Computed values

1. one In dopant at a first-layer W lattice site of the W(100) slab: r2SCAN+rVV10 on rescaled rev-vdW-DF2 geometries (remark: the same calculation in rev-vdW-DF2 missed its lab check on pure metals) substitution energy (In taken from gaseous InH3 minus 3/2 H2, W returned to solid W) -3.49 eV, segregation energy (from the like site 4.6 Å deep, negative if this site is favored) -3.63 eV
2. aqueous equilibrium [MoO3(OH)]⁻ + C2H5NO2 ⇌ [MoO3(C2H4NO2)(H2O)]⁻, ligand, in any protonation state: glycinate: ωB97M-V/SMD//B3LYP-D4 with no outer waters (remark: not checked against measurements, and ωB97M-V/SMD's mean absolute error on binding constants is 8.1 log units) log10 of the equilibrium constant at 25 °C -1.5, standard Gibbs energy of reaction at 25 °C 8.7 kJ/mol
3. disordered RuO2 on Ru(0001) with an OH density of 3.8 nm⁻² (ruthenium native-oxide model), (dimethylamino)trimethylsilane adsorbed, 1.57 nm² periodic slab model: transition-state theory on rev-vdW-DF2//r2SCAN+rVV10 (remark: not checked against measurements; includes a change of the surface's moments; includes a rearrangement of the surface; its electronic state is in doubt; one patch of a glass that a learned potential made) Arrhenius activation energy of molecular desorption (250 °C) 1.15 eV, log10 of the rate constant of molecular desorption in s⁻¹ (150 °C) 6.0, log10 of the rate constant of molecular desorption in s⁻¹ (250 °C) 8.7, log10 of the rate constant of molecular desorption in s⁻¹ (350 °C) 10.4, log10 of the rate constant of molecular desorption in s⁻¹ (450 °C) 11.7
4. single gas-phase pair of neutral He and Se atoms, classical trajectories on the repulsive branch of the lowest potential curve found, at the stated c.m. energy: scalar-relativistic ωB97M-V (remark: not checked against measurements) momentum-transfer cross section (at 100 eV) 1.37 Å², momentum-transfer cross section (at 300 eV) 0.678 Å², momentum-transfer cross section (at 1000 eV) 0.253 Å², momentum-transfer cross section (at 3000 eV) 0.0912 Å²
5. GaN (P63mc) with Ge on 6.25% of the N sites (2.7×10²¹ cm⁻³), periodic array of neutral dopants, at the undoped r2SCAN lattice: r²SCAN (remark: not checked against measurements) mean linear lattice strain if the cell were freed 1.648 %, lattice strain along c if the cell were freed 2.445 %, lattice strain perpendicular to c if the cell were freed 1.249 %, linear lattice strain per dopant density 6.00 Å³, calculated change in the band gap from the dopants' lattice strain alone -0.371 eV
6. zinc blende Al0.83Sc0.17N doped with 8.33% Gd on the cation sites, cell and ions relaxed to zero stress, single Al36Sc8Gd4N48 SQS cell: r²SCAN (remark: not checked against measurements) energy relative to the wurtzite phase 83.4 meV per formula unit
7. palladium cluster (n = 6) on a bare theta-phase TaN(0001) substrate with an tantalum-terminated surface, lowest-energy structure found, unreacted with the surface: r2SCAN+rVV10 (remark: this method missed its lab check; a larger cell may hold a lower, longer shape; the program warned about an electronic state; the slab's magnetism may be an artefact) binding energy per atom against isolated adatoms (positive if bound) 0.06 eV, energy to detach one atom as an isolated adatom 0.01 eV, binding energy per atom against free atoms (positive if bound) 5.45 eV, energy to split into adsorbed clusters of 4 and 2 atoms 0.13 eV, energy to split into adsorbed clusters of 3 and 3 atoms 0.11 eV
8. a Si dangling bond (backed by two Si and one Ge) with added H near the interface of HfO2/SiO2 on Si0.75Ge0.25(001) strained to Si, 0.5 Å into the Si0.75Ge0.25 from interface 1, the upper (001) face of Si0.75Ge0.25 against SiO2: r²SCAN (remark: one site in one model; a lower structure may be missing; the same calculation in HSE06 missed its lab check) binding energy (positive if bound) relative to interstitial H 6.6 Å into the Si0.75Ge0.25 (Fermi level at the VBM of Si0.75Ge0.25) 2.38 eV, binding energy (positive if bound) relative to interstitial H 6.6 Å into the Si0.75Ge0.25 (Fermi level at mid-gap of Si0.75Ge0.25) 2.66 eV, binding energy (positive if bound) relative to interstitial H 6.6 Å into the Si0.75Ge0.25 (Fermi level at the CBM of Si0.75Ge0.25) 2.17 eV
9. sapphire (Al2O3), interstitial Co atom, most stable geometry for each charge state: DD-r2SCAN (remark: the supercell may bias an open shell's anisotropy; not checked against measurements) lowest principal value of the elastic dipole (positive if it expands the crystal) (charge +1, Fermi level at the valence band top) 11.2 eV, middle principal value of the elastic dipole (positive if it expands the crystal) (charge +1, Fermi level at the valence band top) 11.2 eV, highest principal value of the elastic dipole (positive if it expands the crystal) (charge +1, Fermi level at the valence band top) 27.7 eV
10. a-SiO2 with an OH site density of 4.1 sites/nm², reaction [C4H9O3P]H* + MoO2Cl2 → [C4H9O3P]MoO2Cl* + HCl at a full inhibitor layer of butylphosphonic acid (bound by BuPO3H2 + OH* → PC4H10O3* + H2O; 3.4 per nm²), supercell area 1.45 nm², p_gas = 10 Pa: transition-state theory on HSE06-D3(BJ)//r2SCAN+rVV10 (remark: not checked against measurements; a chelated product may be lower; one patch of a glass that a learned potential made; the slab has a lower form; with estimated vibrations) log10 of the reverse rate constant in s⁻¹ (400 °C) 12.1
11. MgO, Mg vacancy, charge +1, spin 3/2, about C2v symmetry, nucleus: Mg with 6 O at 2.01 to 2.23 Å, 2.23 Å from the atom with the most spin, mean of 3 alike: HSE06 (remark: HSE06, which gave the structure, may spread the hole too far; the isotropic part lacks core polarization) isotropic ²⁵Mg hyperfine coupling a 1.90 MHz, axial ²⁵Mg hyperfine coupling b (A∥ = a + 2b) -0.27 MHz
12. gaseous SbCl3(py), py: pyridine: PBE0-D3(BJ) dipole moment 7.97 D, HOMO energy -7.61 eV, calculated HOMO-LUMO gap 5.76 eV, zero-point energy 246.8 kJ/mol, standard entropy at 298 K 469 J/(mol K), harmonic wavenumber of the strongest infrared band 324 cm-1